## AgIr7 (space group P4/mmm)
SevenNet-0 (machine-learned potential) results
formation energy per atom: 0.10 eV/atom

## Ga$_2$BiPO$_8$ (space group Cmmm)
PBEsol+D3(BJ) results
remark: doubtful: it includes the strain energy of another functional's geometry
formation energy per atom: -1.61 eV/atom

## Au$_5$AgSi (gold silver silicide) (space group P4/mmm)
DFT-HSE06 results
remark: doubtful: it includes the strain energy of another functional's geometry
formation energy per atom: -0.02 eV/atom

## K₄Li₄SSeTe₂ (space group I4mm)
PET-OMAD-S (machine-learned potential) results
formation energy per atom: -1.14 eV/atom

## LaPtZn intermetallic (space group P$\bar{6}$m2)
DFT-r2SCAN results
formation energy per atom: -0.94 eV/atom

## Ta3Fe3Ni3Al2Ga (space group Imm2)
DFT-r2SCAN results
formation energy per atom: -0.33 eV/atom

## AuBiOTe (space group Cmme)
DFT-r2SCAN results
formation energy per atom: -0.57 eV/atom

## YZrN$_2$ (yttrium zirconium nitride) (space group P4/mmm)
DFT-HSE06 results
remark: doubtful: it includes the strain energy of another functional's geometry
formation energy per atom: -1.80 eV/atom

## RuCo$_2$Ag intermetallic (space group P3m1)
DFT-r2SCAN results
formation energy per atom: 0.32 eV/atom

## MgTiPtPd intermetallic (space group F$\bar{4}$3m)
DFT-PBEsol results
formation energy per atom: -0.75 eV/atom

## ScBiS$_2$ (scandium bismuth sulfide) (space group P1)
DFT-PBEsol results
formation energy per atom: -1.27 eV/atom

## PtGeSe (space group Pca2$_1$)
PET-MAD-S 1.6 (machine-learned potential) results
formation energy per atom: -0.62 eV/atom

## MgSc$_2$Se (magnesium scandium selenide) (space group R$\bar{3}$m)
DFT-HSE06 results
formation energy per atom: -0.85 eV/atom

## KNO$_2$ (space group C2)
DFT-HSE06 results
formation energy per atom: -0.92 eV/atom
measured: KNO2 (orthorhombic): formation enthalpy = -0.95823 eV/atom (298.15 K)

## BaSrZnMoO$_6$ (space group F$\bar{4}$3m)
TM results
formation energy per atom: -2.46 eV/atom

## ordered HfGe$_{0.25}$Sn$_{0.75}$ (space group P$\bar{4}$3m)
PET-OMat-S (machine-learned potential) results
formation energy per atom: 0.67 eV/atom

## La$_2$Al$_2$Se$_3$S (space group Pm)
DFT-PBEsol results
formation energy per atom: -1.39 eV/atom

## ScWN3 (space group Pm)
DFT-HSE06 results
remark: doubtful: it includes the strain energy of another functional's geometry
formation energy per atom: -0.99 eV/atom

## TiSiO$_4$ (space group I$\bar{4}$)
rSCAN results
formation energy per atom: -3.12 eV/atom

## HfAuIn (space group Cmcm)
PET-MAD-S 1.6 (machine-learned potential) results
formation energy per atom: -0.36 eV/atom

## ScInTe3 (space group P21/m)
optB88-vdW results
formation energy per atom: -0.89 eV/atom

## KInCl$_2$ (potassium indium chloride) (space group R$\bar{3}$m)
DFT (LDA) results
remark: doubtful: it relaxed to a cell whose proportions differ from the given one's by over 8%
formation energy per atom: -1.26 eV/atom

## In$_2$AlGa$_3$P$_6$ (indium aluminum gallium phosphide) (space group P1)
DFT-PBEsol results
formation energy per atom: -0.36 eV/atom

## RbMgSb (space group P4/nmm)
DFT-PBEsol results
formation energy per atom: -0.59 eV/atom